[DFT-r2SCAN] low-density a-InGaZnO₄ (ρ = 5.24 g/cm³), In atom (bonded to 4 O; to 5 O without the defect; 1.73 Å from the defect) at an O vacancy holding one H (charge -1; as H on metal; the missing O was bonded to 1 In and 2 Zn; nearest metals In at 1.7 Å, Zn at 1.8 Å, Zn at 1.9 Å, Zn at 2.5 Å and Zn at 3.2 Å) (remark: not checked against measurements; a learned potential made the glass; metals trap two of the electrons, and in HSE06 such forms are almost never as stable as charge +1; without the cell's charged background, about 0.2 eV higher per unit of positive charge; with the core hole its sign may differ): In 1s binding energy shift without final-state effects, relative to the In average in the defect-free film = -0.15 eV, In 1s BE shift (initial state only, same atom, defective minus pristine) = 0.20 eV